[hybrid DFT (HSE06)] Mg2CaBN3 (P63/mmc), -1.5% biaxial strain in the (0001) plane: volume = 14.0 Å^3/atom
[DFT-PBEsol] Sr₄ZnIn (No. 123), +1.2% uniaxial strain along [001]: volume = 37.1 Å^3/atom
[r2SCAN+SOC] CaRuIrAs₂ (No. 119): volume = 18.8 Å^3/atom
[DFT-PBEsol] Sc₂In₂GaN₅ (No. 12): volume = 11.4 Å^3/atom
[OFR2] ZrAg₂Ga (No. 139): volume = 17.7 Å^3/atom
[DFT (r2SCAN)] Nb2Ga (P-62m): volume = 17.3 Å^3/atom
[WC] Ag₂MgSnCl₆ (No. 146): volume = 24.2 Å^3/atom
[hybrid DFT (HSE06)] CaNiCuSi₂ (No. 119): volume = 15.7 Å^3/atom
[DFT-PBEsol] RbCd₂BO₃BrCl (No. 146): volume = 25.8 Å^3/atom
[SOGGA] TiW (No. 74): volume = 15.7 Å^3/atom
[DFT (r2SCAN)] Cd₄Zn₃S₅Te₂ (No. 160), -0.5% biaxial strain in the (0001) plane: volume = 25.1 Å^3/atom
[r2SCAN+SOC] B₄NAs₂Bi (No. 82): volume = 12.8 Å^3/atom
[hybrid DFT (HSE06)] ScAgSi (No. 187): volume = 17.5 Å^3/atom
[DFT (LDA)] Rb₂MgH₄ (No. 139): volume = 16.0 Å^3/atom
[HSE12s] CsK₂AgO₂ (No. 139): volume = 24.0 Å^3/atom
[DFT (LDA)] CdZnSe₂ (No. 26): volume = 24.9 Å^3/atom